DFT results

When Al on Y's site next to Al on Y's site in cubic Y2O3 in Ia-3 (charge +1, spin 1/2, on the Y site with 6 O at a mean 2.28 Å and the Y site with 6 O at a mean 2.28 Å, about C1 symmetry, nucleus: Y with 6 O at 2.22 to 2.38 Å, 4.68 Å from the atom with the most spin) is calculated with r²SCAN on HSE06 geometries (remark: a lower, rearranged state exists; the isotropic part lacks core polarization), the isotropic ⁸⁹Y hyperfine coupling a is -2.13 MHz and the axial ⁸⁹Y hyperfine coupling b (A∥ = a + 2b) is -1.14 MHz.